Simulation summary

Formula & Symmetry & System & Method & Volume [Å³/atom] \\
\hline
titanium molybdenum nitride (TiMoN$_2$) & Pmm2 & - & DFT-LDA & 9.4 \\
intermetallic NiAuSn$_8$ & C222 & - & r2SCAN meta-GGA & 24.0 \\
MnGe$_3$S$_2$Se$_2$ & Imm2 & -1.5% biaxial strain in the (001) plane & DFT (PBE) & 20.3 \\
L12 Ni3Ge & Pm-3m & - & DFT (PBEsol) & 10.9 \\